DFT results

formula & symmetry & case & functional & remark & result \\
\hline
In3SeF7 & P3m1 & sheet, 2 layers & HSE06+D3 & - & mean distance to the closest neighbouring atom 2.166 Å; thickness excluding van der Waals radii 8.682 Å; average layer spacing d_avg 5.823 Å \\
CoNi3Cu2 & - & (0001) film, about 12 Å thick, with Pt for the outermost Ni & GGA-PBEsol & - & mean distance to the closest neighbouring atom 2.443 Å; thickness excluding van der Waals radii 10.53 Å; nearest-neighbour separation between a substitutional atom and the host film 2.468 Å \\
monoclinic Al₂Cu(010) & P2₁/m & d_slab = 9.7 Å & r²SCAN & - & mean distance to the closest neighbouring atom 2.559 Å; height difference between the highest and lowest nuclei in the film 8.472 Å; shortest interatomic contact 2.470 Å \\
monazite-type strontium selenate(001) & - & d_slab = 6.9 Å & HSE & - & mean distance to the closest neighbouring atom 1.780 Å; height difference between the highest and lowest nuclei in the film 6.514 Å; shortest interatomic contact 1.612 Å \\
trigonal Y₂Cu₂GeSn(112̄0) & P3m1 & d_slab = 6.5 Å & r²SCAN & - & mean distance to the closest neighbouring atom 2.677 Å; height difference between the highest and lowest nuclei in the film 4.953 Å; shortest interatomic contact 2.500 Å \\
monoclinic HfVSnS₆ & Cm & freestanding sheet, 1 ML & r2SCAN+D3(BJ) & - & mean distance to the closest neighbouring atom 2.444 Å; thickness excluding van der Waals radii 3.005 Å; lattice parameter along the a axis 3.560 Å; b-axis lattice constant 18.53 Å \\
rhombohedral Sc₄AgZn₂Al(101̄0) & R3̄m & d_slab = 6.8 Å & r²SCAN & - & mean distance to the closest neighbouring atom 2.809 Å; height difference between the highest and lowest nuclei in the film 5.433 Å; shortest interatomic contact 2.702 Å \\
VSn & I4/mmm & (101) surface, 12.4 Å film & r²SCAN & - & mean distance to the closest neighbouring atom 2.610 Å; height difference between the highest and lowest nuclei in the film 10.70 Å; shortest interatomic contact 2.402 Å \\
BaPdO3 & P63mc & (10-10) surface, 19.6 Å film & HSE & - & mean distance to the closest neighbouring atom 2.134 Å; height difference between the highest and lowest nuclei in the film 17.93 Å; shortest interatomic contact 1.981 Å \\
tetragonal Ga₂Sn₂Bi(100) & P4/mbm & d_slab = 8.6 Å & r²SCAN & - & mean distance to the closest neighbouring atom 2.877 Å; height difference between the highest and lowest nuclei in the film 7.089 Å; shortest interatomic contact 2.789 Å \\
rhombohedral Pt₃Ag₂(101̄1) & R3̄m & d_slab = 7.2 Å & r²SCAN & - & mean distance to the closest neighbouring atom 2.708 Å; height difference between the highest and lowest nuclei in the film 6.475 Å; shortest interatomic contact 2.659 Å \\
trigonal Ge₂Sb₂Se₅ & P3̄m1 & freestanding sheet, thickness of 2 layers & r2SCAN+rVV10 & - & mean distance to the closest neighbouring atom 2.789 Å; thickness excluding van der Waals radii 29.53 Å; average layer spacing d_avg 16.21 Å \\
Sc2Rh4Pt2B & I4/mmm & (101) surface, 18.4 Å film & r²SCAN & - & mean distance to the closest neighbouring atom 2.227 Å; height difference between the highest and lowest nuclei in the film 16.18 Å; shortest interatomic contact 2.035 Å \\
trigonal Cd₃S₂Te(112̄0) & P3m1 & d_slab = 6.4 Å & HSE & - & mean distance to the closest neighbouring atom 2.541 Å; height difference between the highest and lowest nuclei in the film 5.129 Å; shortest interatomic contact 2.464 Å \\
tetragonal HfGaAl(001) & P4/nmm & d_slab = 7.0 Å & r²SCAN & - & mean distance to the closest neighbouring atom 2.732 Å; height difference between the highest and lowest nuclei in the film 4.521 Å; shortest interatomic contact 2.732 Å \\
orthorhombic Ba₃SiCl₂(100) & Immm & d_slab = 9.4 Å & r²SCAN & - & mean distance to the closest neighbouring atom 3.102 Å; height difference between the highest and lowest nuclei in the film 7.222 Å; shortest interatomic contact 3.047 Å \\
monoclinic La₄GeSb(100) & P2₁/m & d_slab = 12.2 Å & r²SCAN & - & mean distance to the closest neighbouring atom 3.135 Å; height difference between the highest and lowest nuclei in the film 11.98 Å; shortest interatomic contact 2.979 Å \\
ScHfSn & - & film, in (100) orientation,, film thickness ca. 8 Å, Miller indices {110} in the underlying tetragonal lattice, Lu substitution at the outermost Sc positions & GGA-PBEsol & - & mean distance to the closest neighbouring atom 2.972 Å; thickness excluding van der Waals radii 6.489 Å; nearest-neighbour separation between a substitutional atom and the host film 3.012 Å \\
PtAg8 & I4/mmm & (001) surface, 8.0 Å film & r²SCAN & - & mean distance to the closest neighbouring atom 2.813 Å; height difference between the highest and lowest nuclei in the film 6.199 Å; shortest interatomic contact 2.799 Å \\
Ti2Co3Ga & P-3m1 & (10-10) surface, 7.1 Å film & r²SCAN & doubtful & mean distance to the closest neighbouring atom 2.447 Å; height difference between the highest and lowest nuclei in the film 5.861 Å; shortest interatomic contact 2.403 Å \\
tetragonal PtAuAgZn(110) & P4mm & d_slab = 8.1 Å & r²SCAN & - & mean distance to the closest neighbouring atom 2.646 Å; height difference between the highest and lowest nuclei in the film 6.580 Å; shortest interatomic contact 2.520 Å \\
Ca5RhPd4 & P4/mmm & (101) surface, 10.3 Å film & r²SCAN & - & mean distance to the closest neighbouring atom 2.855 Å; height difference between the highest and lowest nuclei in the film 10.48 Å; shortest interatomic contact 2.725 Å \\
monoclinic HgZnS₂(010) & Cm & d_slab = 7.9 Å & HSE & - & mean distance to the closest neighbouring atom 2.344 Å; height difference between the highest and lowest nuclei in the film 6.464 Å; shortest interatomic contact 2.271 Å \\
IrRhNi2 & I-4m2 & (100) surface, 5.4 Å film & r²SCAN & - & mean distance to the closest neighbouring atom 2.511 Å; height difference between the highest and lowest nuclei in the film 3.536 Å; shortest interatomic contact 2.496 Å \\